Within r²SCAN+rVV10, SeF in P1 is found to have a modulus of rigidity of 8.5 GPa, a Young modulus of 21.0 GPa, a Poisson coefficient of 0.24, a density ρ of 4.13 g/cc, a bulk modulus of 12.1 GPa and a universal anisotropy of 2.8.

CdRhF6 in R-3 was studied in DFT (r2SCAN), where its modulus of rigidity equals 14.6 GPa, its Young modulus equals 37.5 GPa, its Poisson coefficient equals 0.29, its density ρ equals 4.99 g/cc, its bulk modulus equals 27.6 GPa and its universal anisotropy equals 4.2.

NaBH4 in P42/nmc was studied in DFT (r2SCAN), where its modulus of rigidity equals 12.2 GPa, its Young modulus equals 31.0 GPa, its Poisson coefficient equals 0.27, its density ρ equals 1.17 g/cc, its bulk modulus equals 22.1 GPa and its universal anisotropy equals 0.52. Measurements on NaBH4 (P42/nmc) find a bulk modulus of 22.2 GPa (tetragonal). Measurements on NaBH4 (cubic, Fm-3m) find a density of 1.074 g/cm³ (293 K).

Fe3Pt4Cu2 in C2/m was studied in DFT (r2SCAN), where its modulus of rigidity equals 74.3 GPa, its Young modulus equals 199 GPa, its Poisson coefficient equals 0.34, its density ρ equals 14.6 g/cc, its bulk modulus equals 206 GPa and its universal anisotropy equals 1.2.

Within DFT (r2SCAN), 3R-LaCuO₂ is found to have a modulus of rigidity of 27.3 GPa, a Young modulus of 75.5 GPa, a Poisson coefficient of 0.38, a density ρ of 5.38 g/cc, a bulk modulus of 107 GPa and a universal anisotropy of 3.3. Experimentally, it has a bulk modulus of 154 GPa (delafossite, powder, 298 K, 3rd-order Birch-Murnaghan fit, high-pressure XRD).

Within DFT (r2SCAN), Pt₃Bi₂S₂ in I2₁3 is found to have a modulus of rigidity of 12.1 GPa, a Young modulus of 34.5 GPa, a Poisson coefficient of 0.43, a density ρ of 11.6 g/cc, a bulk modulus of 81.5 GPa and a universal anisotropy of 1.3.

Within DFT (r2SCAN), BaSrCa2 in F-43m is found to have a modulus of rigidity of 8.7 GPa, a Young modulus of 21.4 GPa, a Poisson coefficient of 0.23, a density ρ of 2.51 g/cc, a bulk modulus of 13.3 GPa and a universal anisotropy of 2.4.

Within DFT (r2SCAN), Y₆As₃PS₂ in C2/m is found to have a modulus of rigidity of 60.3 GPa, a Young modulus of 147 GPa, a Poisson coefficient of 0.22, a density ρ of 5.08 g/cc, a bulk modulus of 87.7 GPa and a universal anisotropy of 0.52.

Within r²SCAN+rVV10, TlDyS₂ in R3̄m is found to have a modulus of rigidity of 30.7 GPa, a Young modulus of 77.2 GPa, a Poisson coefficient of 0.26, a density ρ of 6.98 g/cc, a bulk modulus of 53.5 GPa and a universal anisotropy of 0.63.

Ba₂NiFe₁₀Sn₂O₂₂ in P3̄m1 was studied in r²SCAN+U, where its modulus of rigidity equals 68.4 GPa, its Young modulus equals 178 GPa, its Poisson coefficient equals 0.30, its density ρ equals 5.63 g/cc, its bulk modulus equals 144 GPa and its universal anisotropy equals 0.32.

Within DFT (r2SCAN), TiMo5Ge2 in P-4m2 is found to have a modulus of rigidity of 127 GPa, a Young modulus of 322 GPa, a Poisson coefficient of 0.27, a density ρ of 9.30 g/cc, a bulk modulus of 234 GPa and a universal anisotropy of 0.13.

Ti₄WIr₃ in I4/mmm was studied in DFT (r2SCAN), where its modulus of rigidity equals 84.1 GPa, its Young modulus equals 225 GPa, its Poisson coefficient equals 0.34, its density ρ equals 13.2 g/cc, its bulk modulus equals 234 GPa and its universal anisotropy equals 1.1.

Y₃Ni₂Ge₂ in Immm was studied in DFT (r2SCAN), where its modulus of rigidity equals 41.6 GPa, its Young modulus equals 108 GPa, its Poisson coefficient equals 0.30, its density ρ equals 6.11 g/cc, its bulk modulus equals 91.3 GPa and its universal anisotropy equals 0.60.

Within DFT (r2SCAN), Y₂CoPtAl₄ in Amm2 is found to have a modulus of rigidity of 54.8 GPa, a Young modulus of 139 GPa, a Poisson coefficient of 0.27, a density ρ of 6.06 g/cc, a bulk modulus of 98.0 GPa and a universal anisotropy of 0.63.

Within DFT (r2SCAN), NiPdPt₂ in P4/mmm is found to have a modulus of rigidity of 91.1 GPa, a Young modulus of 241 GPa, a Poisson coefficient of 0.33, a density ρ of 16.3 g/cc, a bulk modulus of 230 GPa and a universal anisotropy of 0.42.

Within DFT (r2SCAN), Pd₂AuSn₄ in R3̄m is found to have a modulus of rigidity of 26.9 GPa, a Young modulus of 73.5 GPa, a Poisson coefficient of 0.37, a density ρ of 9.55 g/cc, a bulk modulus of 93.3 GPa and a universal anisotropy of 0.36.

Ni5SbSe2 in I4/mmm was studied in r²SCAN+rVV10, where its modulus of rigidity equals 33.2 GPa, its Young modulus equals 83.6 GPa, its Poisson coefficient equals 0.26, its density ρ equals 7.81 g/cc, its bulk modulus equals 53.3 GPa and its universal anisotropy equals 0.78.

Ti₂Ni₂Ir₂GaAl in P4̄m2 was studied in DFT (r2SCAN), where its modulus of rigidity equals 82.1 GPa, its Young modulus equals 218 GPa, its Poisson coefficient equals 0.33, its density ρ equals 10.7 g/cc, its bulk modulus equals 213 GPa and its universal anisotropy equals 1.2.

Y3Rh9Sn3B2 in P-62m was studied in DFT (r2SCAN), where its modulus of rigidity equals 76.8 GPa, its Young modulus equals 201 GPa, its Poisson coefficient equals 0.31, its density ρ equals 9.68 g/cc, its bulk modulus equals 178 GPa and its universal anisotropy equals 0.15.

RuIrPdPt in P4mm was studied in DFT (r2SCAN), where its modulus of rigidity equals 138 GPa, its Young modulus equals 355 GPa, its Poisson coefficient equals 0.29, its density ρ equals 17.1 g/cc, its bulk modulus equals 279 GPa and its universal anisotropy equals 0.21.

VCr₂Ru₅ in Fmm2 was studied in DFT (r2SCAN), where its modulus of rigidity equals 114 GPa, its Young modulus equals 297 GPa, its Poisson coefficient equals 0.30, its density ρ equals 10.3 g/cc, its bulk modulus equals 252 GPa and its universal anisotropy equals 0.15.

Within r²SCAN+rVV10, Cu2ZnSnTe2Se2 in Fmm2 is found to have a modulus of rigidity of 24.8 GPa, a Young modulus of 65.3 GPa, a Poisson coefficient of 0.32, a density ρ of 5.91 g/cc, a bulk modulus of 59.9 GPa and a universal anisotropy of 0.84.

Within r²SCAN+rVV10, K₂RuONBr₅ in Pnma is found to have a modulus of rigidity of 7.7 GPa, a Young modulus of 20.1 GPa, a Poisson coefficient of 0.31, a density ρ of 3.82 g/cc, a bulk modulus of 17.6 GPa and a universal anisotropy of 0.21.

Ag2BeSnSe4 in I-42m was studied in r²SCAN+rVV10, where its modulus of rigidity equals 17.2 GPa, its Young modulus equals 47.1 GPa, its Poisson coefficient equals 0.37, its density ρ equals 5.68 g/cc, its bulk modulus equals 59.0 GPa and its universal anisotropy equals 1.1.